Crystal & Space group & Case & Functional & Remark & Result \\
\hline
Ba2MgCu2 & P4/mbm & V(Ba)^{0}, 40-atom cell & DFT-r2SCAN & - & average outward relaxation of the first-neighbor shell around the defect 0.105 angstrom; maximum host-atom displacement 1.476 angstrom \\
Y3PtGa3Sn2(10-10) & P-62m & 12.5 Å film & DFT-HSE06 & - & calculated band gap 0.00 eV \\
Co6NiCu3 & P3m1 & Pd(Cu) (site 1 of 3), 11.1% Pd & DFT-r2SCAN & - & cell length a 2.488 angstrom; cell length c 20.70 angstrom; average of the 12 shortest interatomic distances from the doping site 2.547 angstrom; volumetric strain based on volume per atom 1.409 % \\
RhCo4 & R-3m & - & PET-OMat-S (machine-learned potential) & - & bulk modulus B0 176 GPa \\
Zr2TiS6 & - & sheet & HISS & - & calculated widest band gap in the vicinity of the Fermi level 2.074 eV; calculated HOMO-LUMO gap 2.074 eV \\
Mg4Zn4Te3Se5 & P1 & - & DFT-r2SCAN & - & E_form -1.00 eV per atom \\
VTiCN & R3m & Vac(N)^{0} (next to 3 Ti and 3 V), 32-atom cell & DFT-r2SCAN & - & mean density of states in a window of roughly ±0.4 eV centred on EF 0.463 states/eV per atom \\
Ta2Pt2AlIn & P-4m2 & - & PET-OMat-S (machine-learned potential) & - & bulk modulus B0 167 GPa \\
Mo2Se3Te & P3m1 & V(Se)^{0} (site 1 of 3), 24-atom cell, from the pure elements & r2SCAN+rVV10 & - & formation energy 3.44 eV \\
VCrMnSi & F-43m & Vac(Cr)^{0}, 32-atom cell & DFT-PBEsol & - & mean density of states in a window of roughly ±0.4 eV centred on EF 0.707 states/eV per atom; spin polarization near the Fermi level -41.57 %; net spin magnetic moment per cell 15 μ_B; largest on-site spin moment 1.445 μ_B \\
LaCu2Sb2S2O4 & I4/mmm & V(Cu)^{0}, 44-atom cell & rVV10 & - & mean density of states in a window of roughly ±0.4 eV centred on EF 0.414 states/eV per atom \\
MnAg3Se4(100) & I-42m & 11.7 Å film & DFT-HSE06 & - & net magnetic moment μ 0.25 μB per atom \\
In2AlBSb4(010) & Cm & 6.4 Å film & DFT-PBEsol & - & E_surf 0.45 J/m2 \\
Rh8Al & I4/mmm & - & DFT-r2SCAN & - & E_form -0.19 eV per atom \\
PtTe2 & P-3m1 & In substituting for Pt, 1 in 9 & DFT-HSE06 & doubtful: it relaxed to a cell whose proportions differ from the given one's by over 8% & mean density of states in a window of roughly ±0.4 eV centred on EF 0.185 states/eV per atom \\
VNi2Al & Fm-3m & Cu(Ni), 1 in 16 & optB88-vdW & - & mean density of states in a window of roughly ±0.4 eV centred on EF 1.018 states/eV per atom \\